Th2S2SeH2, freestanding sheet / DFT-PBEsol / electron affinity: 4.56 eV
AgTlI2 (space group I4/mcm), (100) surface, 8.2 Å film / r2SCAN+SOC / electron affinity: 4.30 eV